{"formula": "In-Zn-O in the amorphous phase (In:Zn at. ratio 1:5)", "case": "In atom (bonded to 5 O; to 6 O without the defect; 3.20 Å from the defect) at interstitial H (charge -1; as H on metal; nearest metals Zn at 1.7 Å, Zn at 1.9 Å, In at 2.5 Å, Zn at 2.6 Å and Zn at 2.7 Å)", "xc": "HSE06 on r2SCAN geometries", "remark": "such values missed their lab check, which had only other elements; a learned potential made the glass; usually not the lowest form at this charge", "¹¹⁵In quadrupolar coupling constant C_Q [MHz]": 144}